DFT results

RPBE ΔSCF on r²SCAN+rVV10 geometries predicts that a C atom (bonded to O and 2 C, and to Si of the surface) of intact adsorbed hexafluoroacetylacetone (enol) on bare (001) surface of C54-TiSi2 (coverage = 0.64/nm2) (remark: not checked against measurements; the thin slab distorts; the surface is metastable, as it has a lower form) has a core-level C 1s binding-energy shift (relative to C bonded to O and 2 C in gaseous Hhfac, 1.31, 1.36 and 1.52 Å from its heavy neighbours, after adding the adsorbate-free surface's work function) of -3.60 eV.
hybrid DFT (HSE06) gives an O vacancy near the interface of a SiO2 layer on top of Si3N4 (a-Si3N4 side, 0.4 Å from interface 2, site with 2 Si nearest neighbors) (remark: one site in one model; this method missed its lab check) a U_eff = E(q+1) + E(q−1) − 2E(q) at q = +1 of -1.10 eV.
PBEsol + Boltzmann transport with a constant relaxation time predicts that Ta2N [P-31m] (r2SCAN structure) (remark: the same calculation in r2SCAN missed its lab check on Hall coefficients for a constant mean free path; so anisotropic that a polycrystal's value can lie far from the mean) has a 295 K ordinary Hall coeff. (low field, B along a, − for electrons, + for holes) of -1.95 ×10⁻¹⁰ m³/C, a low-field ordinary RH (295 K, H ∥ c) of 0.730 ×10⁻¹⁰ m³/C and an ordinary ⟨RH⟩ (295 K, B → 0, orientation average) of -1.05 ×10⁻¹⁰ m³/C.
RPBE gives Cr on the Al site in CsCl-type RuAl (remark: not checked against measurements) a triply degenerate eigenvalue of the elastic dipole tensor (> 0 for dilatation of the crystal) of -1.9 eV.
PBE0-D3(BJ)/SMD//B3LYP-D4 predicts that the cleavage of the Si–Br bond in SiH3-Br by aqueous HF (plus 3 explicit H2O, etchant conc. 1 M, proceeding directly with no adduct on a path other than the lowest found) (remark: this method missed its lab check) has a largest free energy barrier at 25 °C measured from the reactants or any preceding minimum of 29.1 kJ mol⁻¹.
DFT (r2SCAN) predicts that heavily gallium-doped 3C-SiC (F-43m) with 1.56% silicon-site substitution (7.6×10²⁰ cm⁻³) (periodic dopants in the neutral charge state, lattice vectors of the r2SCAN-relaxed undoped host, spin-orbit effects omitted) (remark: not checked against measurements) has a Fermi energy measured down from the top of the valence band in the dopant-free host with as many holes and a uniform neutralizing background of 0.096 eV.
r²SCAN on r²SCAN+rVV10 geometries predicts that N-substituted 2H-WSe2 (P63/mmc, 6.25% of the Se sublattice, 2.0×10²¹ dopants/cm³) (ordered uncharged dopants in a bulk layered crystal, r2SCAN+rVV10-optimized lattice of the undoped material, spin-orbit effects ignored) (remark: not checked against measurements; its carriers are neither clearly free nor bound) has an energy of the conduction valley at 0.25 of the way from K to H relative to the band edge (undoped host) of 0.255 eV, a change on doping in the energy of the conduction valley at 0.25 of the way from K to H relative to the band edge of -0.315 eV and a depth of the valence valley at K below the valence band edge (undoped host) of 0.224 eV.
r²SCAN + Landauer transport gives the Σ17 (530)[001] symmetric tilt grain boundary in CsCl-type RhAl (remark: this method missed its lab check on pure metals' clean boundaries) an AR of 3.41 fΩ m², a mean reflection coefficient for electrons of 59.5 % and an area-normalized Landauer conductance of 0.1743 ×10¹⁵ S/m².
DFT (r2SCAN) gives Sn on Ga's site in zinc-blende GaAs [F-43m] (charge +1) a Sn self-force constant (same in all directions) of 11.4 eV/Å².
r²SCAN + Boltzmann transport with a constant relaxation time predicts that stage-1 RbC8 (r2SCAN-relaxed structure, a < b < c) (remark: this method missed its lab check on Hall coefficients for a constant mean free path; so anisotropic that a polycrystal's value can lie far from the mean) has a 295 K ordinary Hall coeff. (low field, B along a, − for electrons, + for holes) of -7.12 ×10⁻¹⁰ m³/C, a weak-field ordinary Hall coefficient at 295 K with the magnetic field along the b axis of 3.54 ×10⁻¹⁰ m³/C, a low-field ordinary RH (295 K, H ∥ c) of 2.70 ×10⁻¹⁰ m³/C and an ordinary ⟨RH⟩ (295 K, B → 0, orientation average) of -0.292 ×10⁻¹⁰ m³/C.
DFT (LDA) gives rocksalt-structured GaN with substitutional Sc at a cation fraction of 4.17% (0 GPa, Ga46Sc2N48 quasirandom supercell, single configuration) a lattice parameter a of 4.195 Å.
harmonic transition-state theory on r²SCAN+rVV10//rev-vdW-DF2 predicts that the elementary step CoH(PF3)* + * → CoH* + PF3* on Si-terminated CoSi2(111) (remark: the same calculation in rev-vdW-DF2 missed its lab check on barriers; the barrier may be too low, as DFT didn't follow the whole path) has a decadic logarithm of the forward rate coefficient in s⁻¹ at 200 °C of -4.8, a decadic logarithm of the forward rate coefficient in s⁻¹ at 300 °C of -1.5, a decadic logarithm of the forward rate coefficient in s⁻¹ at 400 °C of 0.8 and a log10 of the site-normalized backward rate constant in s⁻¹ at unit coverages, 300 °C of 1.7.